Calculated properties

Zr4Rh4Sb3As (P-43m) / GGA-PBEsol / bulk modulus K 154 GPa
Mg2Y (I41/amd) / SevenNet-0 (machine-learned potential) / bulk modulus K 38 GPa
HfTiNi2Si2 (Pmn21) / SevenNet-0 (machine-learned potential) / bulk modulus K 180 GPa
LaPtNi3Pd (Imma) / MACE-MPA-0 (machine-learned potential) / bulk modulus K 133 GPa
ordered Ba$_{1.5}$Ca$_{0.5}$Pt$_3$Cu (No. 160) / SevenNet-0 (machine-learned potential) / bulk modulus K 100 GPa
Zr2TiPt9 (P-3m1) / MACE-MPA-0 (machine-learned potential) / bulk modulus K 241 GPa
YPtAg$_2$ (No. 139) / GGA-PBEsol / bulk modulus K 122 GPa
ZrTa$_3$Pt$_2$Ge$_4$ (No. 8) / GGA-PBEsol / bulk modulus K 185 GPa
Ba$_2$Pd$_4$As$_2$BiSb (No. 63) / PET-OMat-S (machine-learned potential) / bulk modulus K 66 GPa
ZrTaAlC (Imm2) / SevenNet-0 (machine-learned potential) / bulk modulus K 133 GPa
As$_3$Se$_2$SCl$_3$ (No. 146) / rVV10 / bulk modulus K 33 GPa
MoCo5Pt6 (Immm) / GGA-PBEsol / bulk modulus K 258 GPa
CrPd3Pt (Cm) / PET-OMat-S (machine-learned potential) / bulk modulus K 130 GPa
RuPd$_2$NiGe$_2$ (No. 137) / PET-OMat-S (machine-learned potential) / bulk modulus K 157 GPa
ordered NbMo$_{3.5}$W$_{2.5}$ (No. 6) / PET-MAD-S 1.6 (machine-learned potential) / bulk modulus K 195 GPa
PtAuSn$_4$ (No. 123) / PET-MAD-S 1.6 (machine-learned potential) / bulk modulus K 78 GPa
Pd$_8$Au$_3$ (No. 12) / EAM (force field) / bulk modulus K 180 GPa
La$_3$Ni$_2$IrZn$_3$ (No. 174) / PET-OMat-S (machine-learned potential) / bulk modulus K 76 GPa
Co$_2$MgSi (No. 71) / HSE / bulk modulus K 191 GPa
Nb$_2$MoCo (No. 225) / SevenNet-l3i5 (machine-learned potential) / bulk modulus K 190 GPa
Co$_2$NiAl$_5$ (No. 166) / EAM (force field) / bulk modulus K 75 GPa
Y$_3$RuAu$_2$ (No. 123) / GGA-PBEsol / bulk modulus K 106 GPa
Co$_2$CuAg$_4$Al (No. 99) / EAM (force field) / bulk modulus K 130 GPa
NbRu$_3$Ge$_2$ (No. 123) / GGA-PBEsol / bulk modulus K 247 GPa
Rh$_4$Co (No. 166) / MACE-MPA-0 (machine-learned potential) / bulk modulus K 263 GPa
alpha-Ta2C (P-3m1) / MACE-MPA-0 (machine-learned potential) / bulk modulus K 296 GPa
Sc$_2$Ge$_2$Se$_5$ (No. 8) / PET-OMat-S (machine-learned potential) / bulk modulus K 45 GPa
CoPt (No. 164) / MACE-MPA-0 (machine-learned potential) / bulk modulus K 221 GPa
RuSn$_5$Pb$_3$ (No. 189) / GGA-PBEsol / bulk modulus K 57 GPa
Ca3ZnCd3 (Imm2) / r²SCAN / bulk modulus K 35 GPa
Ru$_2$Ir$_3$Zn (No. 123) / GGA-PBEsol / bulk modulus K 300 GPa
HfNbCrN$_3$ (No. 12) / GGA-PBEsol (remark: not the ground state) / bulk modulus K 277 GPa